Computed values

Compound	Space group	Method	Result
KPbCrCl6	P312, #149	r2SCAN+U+rVV10	average electron effective mass 10.00 m0
Au2SiBi	R-3m, #166	r2SCAN	Re(ε) at 633 nm -25; absorptive part ε2 of the complex permittivity for 633 nm light 27
Y6MnSn2S14	P3, #143	r2SCAN	ratio of bulk to shear moduli (K/G) 2.07; P-wave velocity VP 5.04 km/s; shear sound velocity 2.73 km/s; mean acoustic wave velocity 3.05 km/s; Debye temperature θD 323 K; κph,min 0.74 W/(m·K)
C8H6O5Pb	P21/c	r2SCAN+rVV10 shifted to the HSE06 gap	photon energy hν at the 1 per micron onset of direct absorption 4.18 eV; calculated optical absorption onset relative to Eg 0.02 eV; photon energy hν at the 10 per micron onset of direct absorption 4.24 eV; direct contribution to the absorption coefficient at 589 nm 0.00 per μm; theoretical maximum power conversion efficiency of a 0.5 μm thick solar cell from direct absorption 0.0 %